HSEsol predicts that α-MnS (space group Fm-3m) (at 12 GPa) (remark: not the ground state) has a theoretical band gap of 0.00 eV.

PBE+D3(BJ) gives ZnSn$_{5}$O$_{6}$ (space group Pm, monoclinic) (at 2.5 GPa) a theoretical band gap of 0.00 eV.

PBE predicts that ordered In$_{0.5}$Al$_{0.5}$As$_{0.5}$P$_{0.5}$ (space group Pmn2$_{1}$, orthorhombic) has a theoretical band gap of 1.31 eV.

HSE06@PBE gives LaAgSn$_{2}$O$_{6}$ (space group P4/mmm, tetragonal) (at 8 GPa) a theoretical band gap of 3.03 eV.